Computed values

compound & symmetry & case & functional & remark & result \\
\hline
SrPtZn & P6̄m2 & Hg_Zn defect, 1 in 8 & DFT (r2SCAN) & - & density of states within about 0.4 eV of the Fermi energy 0.379 states/eV per atom \\
Sr₂NiSi₃ & Pmm2 & Fe_Ni defect, 1 in 4 & DFT (r2SCAN) & - & density of states within about 0.4 eV of the Fermi energy 0.371 states/eV per atom; spin polarization P close to the Fermi level -0.16 %; total magnetic moment per cell 2.378 Bohr magnetons; maximum local spin moment 2.619 Bohr magnetons \\
6R-TaS₂ & - & I_S defect (site 1 of 4), 25% I & HISS & - & density of states within about 0.4 eV of the Fermi energy 0.413 states/eV per atom \\
Fe₅Ni₇ & Cmmm & - & OFR2 & - & density of states within about 0.4 eV of the Fermi energy 0.962 states/eV per atom; spin polarization P close to the Fermi level -51.39 %; maximum local spin moment 2.712 Bohr magnetons \\
Sr8Ir4Co3Pt & R3m & - & DFT (PBEsol) & - & density of states within about 0.4 eV of the Fermi energy 0.926 states/eV per atom; spin polarization P close to the Fermi level -26.35 %; maximum local spin moment 1.163 Bohr magnetons; ΔE_mix vs. R3m Sr₂IrPt and R3m Sr₂IrCo -0.360 meV/atom \\
Pt₂NiCuAl₂ & R3m & neutral V_Cu defect, 24-atom cell & vdW-DF2 & - & density of states within about 0.4 eV of the Fermi energy 0.557 states/eV per atom \\
Ag₃Sn & Pm3̄m & Li_Ag defect, 1 in 24 & HISS & doubtful & density of states within about 0.4 eV of the Fermi energy 0.241 states/eV per atom \\
BaZn₃Al₄ & P4/mmm & - & DFT (r2SCAN) & doubtful & density of states within about 0.4 eV of the Fermi energy 0.315 states/eV per atom \\
CuTiGe & P6₃mc & neutral Cu_Ge defect, 36-atom cell & DFT (LDA) & - & density of states within about 0.4 eV of the Fermi energy 0.549 states/eV per atom \\
Ca₈Sb₅Te & I4̄ & As_Sb defect (site 1 of 2), 1 in 10 & DFT (r2SCAN) & - & density of states within about 0.4 eV of the Fermi energy 0.461 states/eV per atom \\
pyrochlore iridate Y₂Ir₂O₇ & - & In_Ir defect, 1 in 8 & vdW-DF3-opt1 & - & density of states within about 0.4 eV of the Fermi energy 0.433 states/eV per atom \\
Sr₂MgCu₃As₄ & C222 & Mn_Cu defect (5-fold site), 1 in 9 & hybrid DFT (HSE06) & - & density of states within about 0.4 eV of the Fermi energy 0.098 states/eV per atom; total magnetic moment per cell 4.514 Bohr magnetons; maximum local spin moment 4.147 Bohr magnetons \\
Cr₃MoFe₂ & Amm2 & - & DFT (PBEsol) & - & density of states within about 0.4 eV of the Fermi energy 0.895 states/eV per atom; spin polarization P close to the Fermi level 6.98 %; maximum local spin moment 2.117 Bohr magnetons \\
LaYSbBi & R3m & Se_Sb defect, 1 in 7 & N12 & - & density of states within about 0.4 eV of the Fermi energy 0.247 states/eV per atom \\
Zr₈NO₃ & C2/m & - & DFT (LDA) & - & density of states within about 0.4 eV of the Fermi energy 0.555 states/eV per atom \\
In₅Ga₂Sn₄ & C2/m & neutral V_In defect (9-fold site), 33-atom cell & DFT (r2SCAN) & - & density of states within about 0.4 eV of the Fermi energy 0.448 states/eV per atom \\